Calculated properties

monoclinic HfO<sub>2</sub> (P2<sub>1</sub>/c, #14), Al-Al pair (Al<sub>Hf</sub>–Al<sub>Hf</sub>), charge -1, spin 1/2, about C1 symmetry, nucleus: Hf with 7 O at 2.02 to 2.32 Å, 2.18 Å from the atom with the most spin; DFT-HSE06 (remark: this charge is never the stable one; the isotropic part lacks core polarization); isotropic hyperfine coupling constant of ¹⁷⁷Hf -1.62 MHz; ¹⁷⁷Hf anisotropic hyperfine parameter b (A∥ = a + 2b) 1.38 MHz
m-ZrO<sub>2</sub>(010) with TiN(001) top and bottom electrodes, Ti atom (bonded to 5 N at 2.05 to 2.16 Å; 2.1 Å from the defect's centre; in the electrode's outer plane) at an O vacancy (2.0 Å into the monoclinic ZrO2(010) from the electrode's outer plane) in a stack; LAK ΔSCF on r²SCAN geometries (remark: atoms' shifts narrowly missed their lab check; one small model of the interface; the stack has a lower, rebuilt form; the stack's own moments are left out); ΔBE (Ti 2p, same atom, with defect minus without) -0.31 eV
unsupported 6-cation-layer ZrO<sub>2</sub> (001) slab cleaved from the monoclinic P21/c phase, 2×1 cell, bare, doped with 2 N for O and 1 O vacancy per 54 Å² cell, dopants in the second cation layer; one-shot HSE06 on r²SCAN+rVV10 orbitals and geometries (remark: not checked against measurements; includes a move of the O vacancy to the surface; the k-mesh can miss a band edge); ionization energy of the surface near the dopants 7.07 eV; ionisation energy of the far face 8.32 eV; dopant-side electron affinity 2.34 eV; χ (surface far from the dopants) 3.59 eV; calculated E<sub>gap</sub> (counting any surface states) 4.73 eV
gaseous GaCl2(NSi2H6), name: dichloro(disilylamido)gallium; G0W0@ωB97X-D3(BJ)//ωB97X-D3(BJ) (remark: not checked against measurements); ionization energy of occupied level 2, counted from the highest, degenerate levels grouped 11.8 eV; ionization energy of occupied level 3, counted from the highest, degenerate levels grouped 12.0 eV; ionization energy of occupied level 4, counted from the highest, degenerate levels grouped 12.1 eV; ionization energy of occupied level 5, counted from the highest, degenerate levels grouped 12.5 eV; ionization energy of occupied level 6, counted from the highest, degenerate levels grouped 12.6 eV; ionization energy of occupied level 7, counted from the highest, degenerate levels grouped 12.8 eV
α-cristobalite SiO2(101) with 4.9 single silanols per nm², band of the torsion of OH bonded to Si (the higher in wavenumber of 2 such; one mode per cell) at the reacting site after the step Hf-O-H* + GaMe3 → Hf-O-GaMe2* + CH4 (earlier: HfCl4 binds at O-H and loses Cl as HCl, then H2O replaces the grafted group's Cl with OH, releasing HCl (three times)), 1.6 nm² cell; DFT-PBEsol (remark: such values missed their lab check in r2SCAN+rVV10; the product may have lower forms); vibrational frequency in the harmonic approximation 919 cm-1
*CHC(O)CCHO → *CC(O)CCHO + *H over Ir(100); rev-vdW-DF2 (remark: this method missed its lab check); barrier height from the adsorbed reactant to the transition state 1.06 eV
bare (101) surface of anatase TiO<sub>2</sub>, surface Ti atom (bonded to 5 O, and to O of the adsorbate; 0.9 Å below the adsorbate-free surface's top heavy atom; one of 2 alike) beside intact adsorbed W(CO)6, coverage 0.86 per nm²; HSE06 ΔSCF on r²SCAN+rVV10 geometries (remark: its lab check passed, but had no case like this; its calibration, in a metal, may not carry over; less sure, as electrons probably drifted into a level that the hole pulls down; less sure for a transition metal in a compound); Ti 2p3/2 binding energy (referenced to the vacuum level of the adsorbate-free surface, calibrated to one measured line) 463.53 eV
corundum (Al<sub>2</sub>O<sub>3</sub>), substitutional F impurity at the O site (F<sub>O</sub>), charge -1, C1 symmetry, atom: the defect's F, with 2 Al as neighbours; DFT-r2SCAN; bond angle θ(Al-F-Al) 115 °
Cl-terminated Si(111) with one Cl per top-layer Si atom, etch step F(g) → F (on the site's own Si), with none of the surface's bonds parted (the first reaction of F• near the Si-Si back bond of (*Si)3SiCl), 1.15 nm² cell; rev-vdW-DF2//r²SCAN+rVV10 (remark: not checked against measurements; its electronic state is in doubt); reaction energy ΔE<sub>r</sub> from the isolated reactants to the product -3.24 eV
ALD surface step H<sub>2</sub>O<sub>2</sub>* + Cl* → OOH* + HCl* on Mo(110) with 8.9 nm⁻² of preadsorbed Cl, 1.12 nm² cell; RPBE//rev-vdW-DF2 (remark: an adsorbed state may be short-lived; only a state on top of the layer, and a chemisorbed one may have been missed; the saddle has no imaginary mode on a rigid slab; the layer rearranges into a higher form than its reference, and a lower one may exist; a reactant or product has no intact minimum); activation energy relative to the separately adsorbed reactants 0.99 eV
Ru(acac)2(ads) + O(ads) → Ru(acac)(ads) + CH<sub>3</sub>C(O)<sub>2</sub>CHC(CH<sub>3</sub>)O(ads) on Ru(10-11), acac: acetylacetonate; r²SCAN+rVV10//rev-vdW-DF2 (remark: this method puts whole depositions too far uphill; close to its periodic image, so may depend on the cell's size); reaction energy at infinite separation of the adsorbed species 0.38 eV
amorphous Al<sub>2</sub>O<sub>3</sub> on the (-201) surface of β-Ga<sub>2</sub>O<sub>3</sub>, Al atom (bonded to 4 O at 1.80 to 1.87 Å; 1.9 Å from the defect's centre; 2.6 Å into the amorphous Al2O3 from the interface) at an O vacancy (charge 0; 1.0 Å into the amorphous Al2O3 from the interface) in a stack; HSE06 ΔSCF (remark: atoms' shifts narrowly missed their lab check; one small model of the interface; the glass has partly ordered; the frozen core made Al's shifts 12% off in test molecules); ΔBE (Al 2p, same atom, with defect minus without) -0.12 eV
atomic H adsorbed on Si-terminated NiSi<sub>2</sub>(111) precovered with 5.2 H per nm², 1.15 nm² cell; optB88-vdW//rev-vdW-DF2 (remark: the same calculation in rev-vdW-DF2 missed its lab check on clean surfaces); ΔE<sub>form</sub>, H<sub>2</sub>(g) reference -0.24 eV; adsorption energy penalty vs. the clean surface (positive = weaker binding) 0.06 eV
zinc-blende GaP (F-43m), Cd on Ga's site next to a vacancy of P, charge +1, spin 1/2, about Cs symmetry, nucleus: Cd with 3 P at 2.49 Å, part of the defect, 3.96 Å from the atom with the most spin; r²SCAN on HSE06 geometries (remark: this charge is never the stable one; the isotropic part lacks core polarization); Fermi contact coupling constant of ¹¹¹Cd -52.7 MHz; b(¹¹¹Cd) [A∥ = a + 2b] -26.1 MHz
rutile SnO<sub>2</sub>, substitutional Tc impurity at the Sn site (Tc<sub>Sn</sub>), charge +1, spin 1, about C2h symmetry, nucleus: Sn with 6 O at 2.06 to 2.10 Å, 3.73 Å from the atom with the most spin, mean of 2 alike; DD-PBE0 on HSE06 geometries; net spin within the atom's Voronoi cell 0.002 electrons
interstitial H in amorphous In-Ga-O with an In/Ga atomic ratio of 3/1, 180-atom sample no. 6, Fermi level at the conduction band minimum, against ½H2; HSE06 (relaxed in HSE06) (remark: a learned potential made the glass; the activation energy is too high, to judge by measurements); E<sub>f</sub> + E<sub>m</sub> (lowest formation energy, long-range migration barrier), q = +1 0.04 eV